Computed values

According to RPBE//r²SCAN+rVV10, the reaction O-H* + AlMe2(OiPr) → O-AlMe(OiPr)* + CH4 (first ligand exchange) on a-SiO₂ with 4.1 OH/nm² (1.45 nm² cell) (remark: r2SCAN+rVV10 missed its lab check on barriers; one patch of a glass that a learned potential made; the reference surface relaxed to a lower form) has a ΔE‡ (from the adsorbed state) of 0.09 eV, an apparent activation energy (TS relative to the separated reactants) of 0.00 eV and a reverse barrier from the adsorbed products of 1.39 eV.

According to r²SCAN+rVV10, the reaction H* + H* → H2(g) (recombinative desorption) with one atom from each of two neighbouring top atoms that aren't dimerised (SiH-H and GeH-H) on H-covered Si(001)-2×1 (2.36 nm² cell) (remark: this method missed its lab check on barriers; a lower path may exist) has an Ea of 2.39 eV and a reverse barrier from the adsorbed products of 2.36 eV.

At the rev-vdW-DF2//r²SCAN+rVV10 level, the reaction BuSH → SBu* + H* (by S-H scission, opening one of the surface's Si-N bonds; BuSH = butanethiol) on amorphous Si₃N₄ with 4.3 × 10¹⁴ F/cm² and 4.3 × 10¹⁴ NH/cm² (1.16 nm² cell) (remark: r2SCAN+rVV10 missed its lab check on barriers; its edge-sharing tetrahedra may be unusually reactive; one patch of a glass that a learned potential made; the slab has a lower form) shows a barrier height measured from the adsorbed state of 0.92 eV and an apparent barrier (transition state vs. separated reactants) of 0.28 eV.

At the rev-vdW-DF2//r²SCAN+rVV10 level, the reaction SiH3Cl(g) → SiH3* + Cl* (dissociative adsorption; SiH3 goes to the Ge atom and Cl to the Si atom) at neighbouring atoms of two dimers in one row (bare Si and bare Ge) on otherwise H-covered Si(001)-2×1 (2.36 nm² cell) (remark: r2SCAN+rVV10 missed its lab check on barriers) shows a ΔE‡ (from the adsorbed state) of 0.32 eV, an apparent activation energy (TS relative to the separated reactants) of -0.34 eV, an energy barrier of the reverse step of 1.99 eV and an overall activation energy, largest rise from any state to a later one of 0.32 eV.

According to r²SCAN+rVV10, the reaction F* + RuO4 → RuO4F* (bound by one of its O in the place of that F) on amorphous HfO2 with 6.7 F per nm² (1.19 nm² cell) (remark: this method missed its lab check on barriers; one patch of a glass that a learned potential made; the slab has a lower form) has a barrier height measured from the adsorbed state of 1.64 eV and an apparent barrier (transition state vs. separated reactants) of 0.59 eV.

According to RPBE//r²SCAN+rVV10, the ligand transfer F* + AlCl(CH3)2 → Cl* + AlF(CH3)2, which hands Cl to a top Al atom (originally bonded to 3 O and 3 F; already with 1 Cl in place of as many F) on fluorinated α-Al₂O₃(0001) with 15.3 F/nm² (1.37 nm² cell) (remark: r2SCAN+rVV10 missed its lab check on barriers; a lower path may exist; a surface atom is also pulled from its site) has a barrier height measured from the adsorbed state of 1.79 eV, an energy of the transition state relative to the isolated reactants of 2.05 eV and a barrier for the reverse step, starting from an intermediate of 1.50 eV.

At the r²SCAN+rVV10 level, the etch step CH3F(g) → CH3 (on 1 O) + F (on 1 Ti) (CH3F breaking its C-F bond) on adsorbate-free rutile-type TiO₂(110) (1.15 nm² cell) (remark: not checked against measurements; sensitive to the slab's thickness) shows a barrier height measured from the adsorbed state of 1.78 eV, an energy of the transition state relative to the isolated reactants of 1.01 eV and an Eb,rev of 2.85 eV.

At the r²SCAN+rVV10 level, the reaction C2H2(g) → C2H2* (addition to dangling bonds; one C atom bonds to each site) at the two atoms of one dimer (bare Ge and bare Ge) on H/Ge(001)-(2×1), H-covered everywhere but the reaction site (2.56 nm² cell) (remark: this method missed its lab check on barriers) shows a ΔE‡ (from the adsorbed state) of 0.18 eV, an apparent activation energy (TS relative to the separated reactants) of -0.31 eV and an energy barrier of the reverse step of 1.85 eV.

According to rev-vdW-DF2//r²SCAN+rVV10, the reaction MoF6 → MoF6* (between the inhibitors) at a full inhibitor layer of butanal (bound by butanal → C4H7O* + ½ H2; 5.6 per nm²) on TiN(100) (clean surface) (1.78 nm² cell) (remark: not checked against measurements; the adsorbed precursor is ionized, so this holds only at about one per cell; the top may be a constrained point on the way into the layer) has a barrier height measured from the adsorbed state of 0.80 eV.